DFT results

AsOS2Sb in Cmc21, No. 36
functional: rVV10
mean shortest distance from Sb to any other atom: 2.503 Å